crystal  symmetry  method  result
Sr2ZrVO6  Pnma  r2SCAN+U  Zr quadrupolar coupling magnitude 9.92 MHz; highest NQR transition frequency for Zr 2.69 MHz; principal EFG component Vzz at the V site 4.43 ×10²¹ V/m²; η of the EFG at V 0.18; V quadrupolar coupling magnitude 5.57 MHz; highest NQR transition frequency for V 1.19 MHz
MgBiF₆  R3̄, #148  r2SCAN  Mg quadrupolar coupling magnitude 0.935 MHz; highest NQR transition frequency for Mg 0.281 MHz; principal EFG component Vzz at the F site 12.6 ×10²¹ V/m²; η of the EFG at F 0.18